[r2SCAN] Sc2Zr3Sn3B in P63/mcm (remark: the magnetic order is undecided): largest atomic moment = 0.27 μB, magnetisation = 0.00 T, size of the spin polarisation at Fermi level = 0.00 %, lead of parallel spins over the best other order = -4 meV per magnetic atom
[r²SCAN+U] Cu2ZrO4 in I41/a: largest atomic moment = 0.64 μB, magnetisation = 0.00 T, lead of parallel spins over the best other order = -2 meV per magnetic atom